{"formula": "MgSe2O7", "sg": "P-1", "xc": "DFT-r2SCAN", "elastic constant C45 [GPa]": -11.0, "elastic constant C46 [GPa]": -4.0, "elastic constant C56 [GPa]": 3.4}
{"formula": "rubidium barium tin selenide (Rb2BaSnSe4)", "sg": "I-42m", "xc": "r2SCAN+rVV10", "DOS effective mass md* of the conduction band [m0]": 0.38, "effective density of states at the conduction band edge at 300 K [per cm³]": 6e+18, "CB1–CB2 separation [eV]": 1.33, "hole mass [m0]": 1.9, "DOS effective mass m*_DOS (holes) [m0]": 2.5, "valence-band effective DOS at 300 K [per cm³]": 9.7e+19}